## first intermediate in the aqueous oxidation of the Ga-P bond of GaCl2(H2O)-PH2 (a cluster model of GaP) by H2O2, 3 further explicit waters, etchant at 1 mol/L, multistep oxidation; at this point: with the bond whole and no new group other than water on the metal after the oxidant has split
ωB97M-V/SMD//B3LYP-D4 results
Ga(central)–P(leaving) Wiberg index: 0.76
intrinsic atomic orbital (IAO) charge on the Ga center: 0.80 e
intrinsic atomic orbital (IAO) charge of the departing phosphorus: 0.94 e